DFT (PBEsol) run on tetragonal Ca4PbTe5 (I4/mmm, #139), [100]–[001] shear strain: +5.4% finished: E_strain = 4.669 meV atom⁻¹, shear component of the stress tensor = 0.874 GPa
hybrid DFT (HSE06) run on orthorhombic BaO3 (Aea2, #41), 7.5 GPa finished: mean atomic volume = 15.0 Å3/atom
r2SCAN+D3(BJ) run on SnTeSe4 (C2/m) finished: D_calc = 5.766 g/cm³, mean nearest-neighbor separation = 2.738 Å, cell length a = 14.11 Å, b-axis lattice constant = 3.885 Å, unit-cell edge length c = 6.713 Å, interaxial angle β in the conventional cell = 118.4 degrees
r2SCAN+D3(BJ) run on tetragonal AuCuIn2S4 (I-4, #82) finished: heat of formation = -0.56 eV per atom